the isolated neutral Al–Sn diatomic system (lowest-lying state found, classical elastic scattering, repulsive part of the interaction, Al initially at rest, vs. Sn lab kinetic energy) was studied in scalar-relativistic r²SCAN (remark: not checked against measurements; the basis may hold a barely bound electron too tightly), where its cross-section for nuclear stopping at an energy of 16199 eV equals 2730 eV Å².